Simulation summary

Crystal  System  Functional  Remark  Initial-state O 1s core-level shift (CLS) from the mean O binding energy in the defect-free film [eV]  Initial-state O 1s core-level binding energy shift relative to the same atom in the defect-free structure [eV]
amorphous ternary oxide containing indium and zinc in a mole ratio of 5 to 1  O atom (neighbours In at 2.13 Å (which has 6 O), In at 2.24 Å (5 O), In at 2.25 Å (5 O), In at 2.31 Å (5 O); 2.89 Å from the defect) at an O vacancy holding two H (charge 0; as two H on metals; the missing O was bonded to 3 In; nearest metals In at 2.0 Å, In at 2.1 Å, In at 2.2 Å, In at 3.3 Å and Zn at 3.3 Å)  r²SCAN  not checked against measurements; a learned potential made the glass; with the core hole its sign may differ  0.36  0.47